Calculated properties

formula & space group & method & result \\
\hline
Sn3Pd12Fe & P4/mmm & r2SCAN meta-GGA & electrons per atom (filled shells, Fe 3d) 6.3; band centre from the Fermi level (filled shells, Fe 3d) -4.16 eV; electrons per atom (filled shells, Pd 4d) 9.4; band centre from the Fermi level (filled shells, Pd 4d) -2.78 eV; electrons per atom (filled shells, Sn 5s) 1.4; band centre from the Fermi level (filled shells, Sn 5s) -7.62 eV \\
K3Ag3Bi2 & R-3m & r2SCAN+rVV10 & electrons per atom (filled shells, Bi 6p) 4.3; band centre from the valence band top (filled shells, Bi 6p) -1.11 eV \\
Cu2EuSiS4 & I-42m & r2SCAN meta-GGA & electrons per atom (filled shells, Eu 5d) 1.4; electrons per atom (filled shells, Eu 4f) 7.0; band centre from the valence band top (filled shells, Eu 4f) -0.06 eV; electrons per atom (filled shells, Cu 3d) 9.8; band centre from the valence band top (filled shells, Cu 3d) -2.72 eV; electrons per atom (filled shells, Si 3p) 2.2 \\
Ga4Ir5V & P4/mmm & r2SCAN meta-GGA & electrons per atom (filled shells, V 3d) 3.8; band centre from the Fermi level (filled shells, V 3d) -2.42 eV; electrons per atom (filled shells, Ir 5d) 8.1; band centre from the Fermi level (filled shells, Ir 5d) -3.37 eV; electrons per atom (filled shells, Ga 4s) 1.0; band centre from the Fermi level (filled shells, Ga 4s) -8.50 eV \\